Simulation summary

Formula & Symmetry & Functional & 450 nm reflectance [%] & 550 nm reflectance [%] & 633 nm reflectance [%] & 650 nm reflectance [%] \\
\hline
Y6Au5Zn & Cmmm & r2SCAN meta-GGA & 36 & 41 & 46 & 49 \\
TiTa5 & P2_1/m & r2SCAN meta-GGA & 42 & 36 & 58 & 64 \\